r2SCAN+rVV10 run on triclinic PdClF3 in P1, #1 finished: net spin moment = 0.00 Bohr magnetons per atom
r2SCAN run on tetragonal CuPd2F6 in P4_2/mnm, #136 finished: net spin moment = 0.00 Bohr magnetons per atom
r2SCAN+U run on rhombohedral potassium nickel phosphate in R-3, #148 finished: net spin moment = 0.00 Bohr magnetons per atom
r2SCAN+U run on triclinic Sr3LaFe2Ta2O12 in P1, #1 finished: net spin moment = 0.00 Bohr magnetons per atom
r2SCAN run on tetragonal EuAu2Al2 in P4/nmm, #129 finished: net spin moment = 0.00 Bohr magnetons per atom
r2SCAN run on Sr4Mg6F19 in I23 finished: net spin moment = 0.00 Bohr magnetons per atom
r2SCAN run on tetragonal Cs2AgCu2F7 in I4/mmm, #139 finished: net spin moment = 0.00 Bohr magnetons per atom
r2SCAN run on monoclinic La4IrGe in P2_1/m, #11 finished: net spin moment = 0.12 Bohr magnetons per atom